- BaSrTi2N4 in I-4, #82: HSE06 (remark: doubtful: it includes the strain energy of another functional's geometry) ΔE_mix vs. I-42d BaTiN2 and I-42d SrTiN2 12.99 meV/atom